Calculated properties

formula  symmetry  method  remark  orientationally averaged effective hole mass (harmonic average) [mₑ]
KIBr  Cm, #8  HSE06  doubtful  0.271